compound & system & method & remark & E$_{seg}$ at the most stable site (reference: most stable site in bulk Ir, negative = bound) [eV] \\
\hline
S solute at the Ir Σ5(310)[001] STGB (fcc) & 1.07 solutes per nm² of boundary & PBEsol & the same calculation in r2SCAN missed its lab check & -2.04 \\